Within r²SCAN+U fit to orders, mean field, Cr4F12K3 [No. 148] (transition: Curie) is found to have a Curie temperature T_C in the mean-field approximation (energy-mapping method) of 273 K.